{"formula": "SiO₂/Si(001)", "case": "Si dangling bond (backed by three Si, a model of the Pb1 centre) with added Br near the interface, 0.7 angstroms inside the silicon from interface 2", "xc": "HSE06", "remark": "one site in one model; the site was built around H, so may be tight; a lower structure may be missing; not checked against measurements", "passivation reaction energy referenced to molecular Br₂ (EF at Si mid-gap, negative = exothermic) [eV]": -1.68, "reaction energy for passivation by HBr with release of 1/2 H₂ (EF at Si mid-gap, negative = exothermic) [eV]": -1.13}